- Ca3Cu2Sn2P4 (P-3m1): r2SCAN+rVV10 shear modulus 35.8 GPa, E 87.0 GPa, Poisson's ratio ν 0.22, density 4.25 g/cc, bulk modulus 45.7 GPa, universal anisotropy factor A_U 0.95
- Pb3HgBr6 (P21/m): r2SCAN+rVV10 occupied Br 4p band center relative to the valence band maximum -1.99 eV
- CaPdGe (#44): hybrid DFT (HSE06) computed bandgap energy 0.0 eV
- Y5Sc4Rh4 (#87): DFT (r2SCAN) (ρλ)_max (worst transport axis) 35.4 ×10⁻¹⁶ Ω m²
- Cs2HBO2 (#36): DFT (r2SCAN) formation energy per atom -1.7 eV atom⁻¹
- Ti4CP2N (#164): DFT (r2SCAN) cell volume per atom 12 Å³/atom
- Rb2CaCrCl6 (#139): r2SCAN+U+rVV10 computed bandgap energy 1.4 eV
- C12H21ClN2O (P-1): r2SCAN+rVV10 computed smallest direct band-gap energy E_g,dir 4.16 eV
- Pa3UO8 (#166): hybrid DFT (HSE06) computed bandgap energy 0.0 eV
- Ba2RhIr3Sn4 (#115): DFT (r2SCAN) average atomic basin volume of barium from Bader analysis 24.6 Å3, average atomic basin volume of rhodium from Bader analysis 21.9 Å3, average atomic basin volume of iridium from Bader analysis 26.7 Å3, average atomic basin volume of tin from Bader analysis 20.5 Å3
- Cu3SnP7 (#11), tin-119 Mössbauer spectra: DFT (r2SCAN) Sn Mössbauer isomer shift with respect to CaSnO3 or SnO2 1.97 mm/s, Sn quadrupole splitting 1.16 mm/s, tin electric field gradient (V_zz) -13.6 ×10²¹ V/m², Sn quadrupolar asymmetry parameter η_Q 0.45
- PuSbO5 (C2/c): DFT (r2SCAN) effective electron mass at 18° to the a* axis 2.6 m_e, effective electron mass in the b direction 9.0 m_e, m_e* (18° from [001]) 10 m_e
- Y2NiCoO6 (#148): r2SCAN+U average atomic basin volume of yttrium from Bader analysis 12.2 Å3, average atomic basin volume of nickel from Bader analysis 7.9 Å3, average atomic basin volume of cobalt from Bader analysis 6.5 Å3, average atomic basin volume of oxygen from Bader analysis 11.2 Å3
- Y3Ag4InS8 (#166): r2SCAN+rVV10 average atomic basin volume of silver from Bader analysis 18.5 Å3, average atomic basin volume of yttrium from Bader analysis 14.2 Å3, average atomic basin volume of indium from Bader analysis 15.5 Å3, average atomic basin volume of sulfur from Bader analysis 25.1 Å3
- Nb14ZnSn (P4/mmm): DFT (r2SCAN) ε_2^inter(0.5 eV) 91, ε_2^inter(0.75 eV) 52, ε_2^inter(1 eV) 55, ε_2^inter(1.25 eV) 48, ε_2^inter(1.5 eV) 39, ε_2^inter(2 eV) 26
- ordered Y2Te0.5Se2.5 (#12): r2SCAN+rVV10 shifted to the HSE06 gap long-wavelength limit of the optical refractive index n_∞ 2.59, high-frequency dielectric constant 6.71, 589 nm refractive index 2.83, Δn (long-wavelength limit) 0.135, birefringence at 589 nm 0.166, photon energy at which the direct absorption coefficient reaches 1 μm⁻¹ 2.36 eV
- ScMg3Pd3 (#160): DFT (r2SCAN) unscreened plasma energy of the conduction electrons 4.31 eV, lowest principal unscreened plasma frequency 4.22 eV, lowest plasmon energy 9.18 eV, localized surface plasmon resonance quality factor −ε_1/ε_2 at 633 nm 1.1, solar absorptivity of the opaque material 32 %, visible light transmission (VLT) through a 10 nm film 36 %
- W2RhB2 (#71): DFT (r2SCAN) plasma energy 4.34 eV, Fermi velocity v_F (rms) 4.99 ×10⁵ m/s, bulk resistivity × electron mean free path 13.6 ×10⁻¹⁶ Ω m², min. plasma freq. 3.51 eV, ħω_p (max) 5.20 eV, ρλ product along the best axis 9.98 ×10⁻¹⁶ Ω m²
- KLi2SbI6 (#148): r2SCAN+rVV10 minimum lithium–iodine bond distance d_min 2.95 Å, minimum antimony–iodine bond distance d_min 3.02 Å, minimum potassium–iodine bond distance d_min 3.45 Å
- Sr3Ag2O4Br2 (I4/mmm): r2SCAN+rVV10 formation energy per atom -1.9 eV atom⁻¹
- Mg6PtAu2 (P-62m): DFT (r2SCAN) elastic constant C11 107 GPa, elastic constant C12 56.6 GPa, elastic constant C13 64.6 GPa, elastic constant C33 84.1 GPa, elastic constant C44 43.1 GPa
- La2IrAgC (#123): DFT (r2SCAN) ε_2^inter(0.5 eV) 22, ε_2^inter(0.75 eV) 26, ε_2^inter(1 eV) 20, ε_2^inter(1.25 eV) 16, ε_2^inter(1.5 eV) 21, ε_2^inter(2 eV) 14
- Ta4W3 (#8): DFT (r2SCAN) shear modulus 85.6 GPa, E 230 GPa, Poisson's ratio ν 0.34, density 17.8 g/cc, bulk modulus 246 GPa, universal anisotropy factor A_U 0.07
- Mg2Rh4Zn2B (I4/mmm): DFT (r2SCAN) zinc electric field gradient (V_zz) -1.76 ×10²¹ V/m², Zn quadrupolar asymmetry parameter η_Q 0.00, abs(C_Q) for Zn 5.19 MHz, position of the highest-frequency peak in the zinc NQR spectrum 1.56 MHz, boron electric field gradient (V_zz) 1.73 ×10²¹ V/m², B quadrupolar asymmetry parameter η_Q 0.00
- Ti4ZnC2 (#63): DFT (r2SCAN) elastic constant C11 347 GPa, elastic constant C12 115 GPa, elastic constant C13 92.0 GPa, elastic constant C22 291 GPa, elastic constant C23 108 GPa, elastic constant C33 303 GPa
- Cs2TlCoF6 (#71): r2SCAN+U shifted to the HSE06 gap linear absorption coefficient (direct transitions, 589 nm) 0.00 per μm, ideal solar cell efficiency for a 0.5 μm thick absorber with direct absorption only 8.7 %
- (NH4)2SrFe(CN)6 (P21/c): r2SCAN+rVV10 m_h* along b 8.1 m_e, m* of holes at 5° from the a-axis 9.5 m_e, valence-band hole effective mass at an angle of 5° to the reciprocal axis c* 47 m_e
- BaSrPtAl (R3m): r2SCAN+rVV10 barium electric field gradient (V_zz) -8.05 ×10²¹ V/m², Ba quadrupolar asymmetry parameter η_Q 0.00, abs(C_Q) for Ba 46.0 MHz, position of the highest-frequency peak in the barium NQR spectrum 23.0 MHz, strontium electric field gradient (V_zz) -0.67 ×10²¹ V/m², Sr quadrupolar asymmetry parameter η_Q 0.00
- VMoAs2 (#26): DFT (r2SCAN) V 3d projected DOS at the Fermi level (states/eV per V atom) 0.57, Mo 4d projected DOS at the Fermi level (states/eV per Mo atom) 0.68, As 4s projected DOS at the Fermi level (states/eV per As atom) 0.008, As 4p projected DOS at the Fermi level (states/eV per As atom) 0.078
- Ba2GdNbO6 (Fm-3m): r2SCAN + spin-orbit coupling gadolinium orbital moment m_orb for S ∥ a 0.012 μB
- C4H7BrINS2 (#9): r2SCAN+rVV10 nitrogen electric field gradient (V_zz) -7.09 ×10²¹ V/m², N quadrupolar asymmetry parameter η_Q 0.11, abs(C_Q) for N 3.50 MHz, position of the highest-frequency peak in the nitrogen NQR spectrum 2.73 MHz, iodine electric field gradient (V_zz) 150 ×10²¹ V/m², I quadrupolar asymmetry parameter η_Q 0.04
- Hf3Zr3CoAs2 (#189): DFT (r2SCAN) computed band gap in the presence of spin-orbit coupling 0.00 eV